First-principles data

TaRuNiCu (Pmmm), -0.8% biaxial strain in the (001) plane; HISS; computed energy band gap 0.00 eV
ordered ZnSe₀.₁₂₅Te₀.₈₇₅ (P3m1, trigonal), biaxially strained by -3% in the (10-10) plane, cell otherwise fixed; DD-r2SCANH; computed energy band gap 1.91 eV